DFT results

Li$_{3}$NbO$_{4}$(110) [I$\bar{4}$3m]/Ca$_{3}$WO$_{6}$(10$\bar{1}$) [P2$_{1}$/c]; r²SCAN+rVV10 with HSE06 band edges; E$_{v}$(Li$_{3}$NbO$_{4}$) - E$_{v}$(Ca$_{3}$WO$_{6}$) -0.106 eV; E$_{c}$(Li$_{3}$NbO$_{4}$) - E$_{c}$(Ca$_{3}$WO$_{6}$) 0.758 eV
RbTmO$_{2}$(0001) [R$\bar{3}$m]/MoSe$_{2}$(0001) [P6$_{3}$/mmc]; r²SCAN+rVV10 with HSE06 band edges (remark: 4f levels left out); E$_{v}$(RbTmO$_{2}$) - E$_{v}$(MoSe$_{2}$) 0.413 eV; E$_{c}$(RbTmO$_{2}$) - E$_{c}$(MoSe$_{2}$) 4.13 eV
Ca$_{3}$SnO(100) [Pm$\bar{3}$m]/Sr$_{4}$P$_{2}$O(001) [I4/mmm]; r²SCAN+rVV10 with HSE06 band edges; E$_{v}$(Ca$_{3}$SnO) - E$_{v}$(Sr$_{4}$P$_{2}$O) 2.64 eV; E$_{c}$(Ca$_{3}$SnO) - E$_{c}$(Sr$_{4}$P$_{2}$O) 0.971 eV
Ca$_{4}$P$_{2}$O(110) [I4/mmm]/YCuS$_{2}$(100) [Pnma]; r²SCAN+rVV10 with HSE06 band edges; E$_{v}$(Ca$_{4}$P$_{2}$O) - E$_{v}$(YCuS$_{2}$) 1.63 eV; E$_{c}$(Ca$_{4}$P$_{2}$O) - E$_{c}$(YCuS$_{2}$) 1.02 eV
MgTe(11$\bar{2}$0) [P6$_{3}$mc]/SrTiO$_{3}$(100) [Pm$\bar{3}$m]; r²SCAN+rVV10 with HSE06 band edges; E$_{v}$(MgTe) - E$_{v}$(SrTiO$_{3}$) 2.72 eV; E$_{c}$(MgTe) - E$_{c}$(SrTiO$_{3}$) 2.50 eV
ZnS(111)B [F$\bar{4}$3m]/Si$_{3}$N$_{4}$(0001) [P6$_{3}$/m], lattice match 2; r²SCAN+rVV10 with HSE06 band edges; E$_{v}$(ZnS) - E$_{v}$(Si$_{3}$N$_{4}$) 0.468 eV; E$_{c}$(ZnS) - E$_{c}$(Si$_{3}$N$_{4}$) -1.92 eV
AlInP$_{2}$(112) [P$\bar{4}$m2] [zincblende (110)]/YScO$_{3}$(100) [Pnma], lattice match 3; r²SCAN+rVV10 with HSE06 band edges; E$_{v}$(AlInP$_{2}$) - E$_{v}$(YScO$_{3}$) 2.74 eV; E$_{c}$(AlInP$_{2}$) - E$_{c}$(YScO$_{3}$) -1.37 eV
CoF$_{2}$(110) [P4$_{2}$/mnm]/SrZnO$_{2}$(101) [Pnma]; r²SCAN+rVV10 with HSE06 band edges; E$_{v}$(CoF$_{2}$) - E$_{v}$(SrZnO$_{2}$) -0.946 eV; E$_{c}$(CoF$_{2}$) - E$_{c}$(SrZnO$_{2}$) 0.166 eV
P63/mmc BN(0001) on P-3m1 SrMg2Bi2(0001), fit 2; r²SCAN+rVV10 with HSE06 band edges; E$_{v}$(BN) - E$_{v}$(SrMg$_{2}$Bi$_{2}$) -3.70 eV; E$_{c}$(BN) - E$_{c}$(SrMg$_{2}$Bi$_{2}$) 1.25 eV
HgI$_{2}$(001) [P4$_{2}$/nmc]/Ge(100) [Fd$\bar{3}$m]; r²SCAN+rVV10 with HSE06 band edges; E$_{v}$(HgI$_{2}$) - E$_{v}$(Ge) -1.53 eV; E$_{c}$(HgI$_{2}$) - E$_{c}$(Ge) -0.431 eV
ZnIn$_{2}$Se$_{4}$(100) [I$\bar{4}$]/InGaAs$_{2}$(001) [P$\bar{4}$m2] [zincblende (100)]; r²SCAN+rVV10 with HSE06 band edges; E$_{v}$(ZnIn$_{2}$Se$_{4}$) - E$_{v}$(InGaAs$_{2}$) -1.02 eV; E$_{c}$(ZnIn$_{2}$Se$_{4}$) - E$_{c}$(InGaAs$_{2}$) 0.234 eV
RbIO$_{3}$(11$\bar{2}$0) [R3m]/ScVO$_{4}$(100) [I4$_{1}$/amd]; r²SCAN+rVV10 with HSE06 band edges; E$_{v}$(RbIO$_{3}$) - E$_{v}$(ScVO$_{4}$) 0.544 eV; E$_{c}$(RbIO$_{3}$) - E$_{c}$(ScVO$_{4}$) -0.00774 eV
F-43m InP(100) on Cmcm DyCl3(001), fit 2; r²SCAN+rVV10 with HSE06 band edges (remark: 4f levels left out); E$_{v}$(InP) - E$_{v}$(DyCl$_{3}$) 3.95 eV; E$_{c}$(InP) - E$_{c}$(DyCl$_{3}$) 0.545 eV
AgAlTe$_{2}$(101) [I$\bar{4}$2d]/AlP(110) [F$\bar{4}$3m]; r²SCAN+rVV10 with HSE06 band edges; E$_{v}$(AgAlTe$_{2}$) - E$_{v}$(AlP) 0.633 eV; E$_{c}$(AgAlTe$_{2}$) - E$_{c}$(AlP) 0.330 eV
CaCrO$_{4}$(100) [I4$_{1}$/amd]/Te$_{3}$SeO$_{8}$(001) [P$\bar{1}$]; r²SCAN+rVV10 with HSE06 band edges; E$_{v}$(CaCrO$_{4}$) - E$_{v}$(Te$_{3}$SeO$_{8}$) -0.679 eV; E$_{c}$(CaCrO$_{4}$) - E$_{c}$(Te$_{3}$SeO$_{8}$) -1.04 eV
LaAsTe(101) [Pnma]/SiS$_{2}$(010) [Ibam]; r²SCAN+rVV10 with HSE06 band edges; E$_{v}$(LaAsTe) - E$_{v}$(SiS$_{2}$) 3.01 eV; E$_{c}$(LaAsTe) - E$_{c}$(SiS$_{2}$) -0.410 eV